Au₆Mn₅ (Immm, No. 71), 16 GPa / r²SCAN / computed band-gap energy: 0.00 eV
TaFe4Cd (F-43m) / r²SCAN / bulk elastic modulus: 133 GPa